Simulation summary

| Formula | Case | Theory | net Bader charge of the adsorbate [e] | ΔWF on adsorption [eV] | Highest unscaled harmonic adsorbate frequency ω_max [cm^-1] |
|---|---|---|---|---|---|
| I* on Ru(0001) with 2.9 pre-adsorbed PF3* per nm² | surface cell area 1.02 nm² | rev-vdW-DF2 | -0.08 | -0.27 | 135 |